Formula & Symmetry & Case & Theory & Remark & Formation enthalpy [eV] \\
\hline
InGaSb2 & Cm, monoclinic & neutral Sb vacancy (next to 4 In and 2 Sb), 32-atom supercell, referenced to the pure elements & DFT (PBEsol) & - & 0.7 \\
MgZn2O3 & P63mc, hexagonal & neutral Zn on the Mg site, 48-atom supercell, referenced to the pure elements & r2SCAN meta-GGA & - & 2.4 \\
Ge5SnN8 & Pm & neutral Ge vacancy (site 1 of 5), 28-atom cell, from the pure elements & DFT-LDA & doubtful: it includes the strain energy of another functional's geometry & 9.7 \\
MnGa2O4 & Fd-3m & neutral Ga vacancy, 28-atom cell, from the pure elements & DFT (PBE) & - & 4.3 \\
Si & - & neutral Li interstitial defect, 32-atom supercell, referenced to the pure elements & DFT (PBEsol) & - & 0.1 \\
Si4CGe3 & R3m, rhombohedral & neutral Ge on the Si site (site 3 of 4), 32-atom supercell, referenced to the pure elements & SevenNet-l3i5 (machine-learned potential) & - & 0.4 \\
BP & - & neutral B vacancy in a sheet, 32-atom simulation cell, P-rich chemical potentials & DFT-LDA & doubtful: it includes the strain energy of another functional's geometry & 4.4 \\
BaPbTi2O6 & I4mm & neutral O vacancy (next to 1 Ti), 30-atom cell, from the pure elements & MACE-MPA-0 (machine-learned potential) & doubtful: it relaxed to a cell whose proportions differ from the given one's by over 8% & 5.1 \\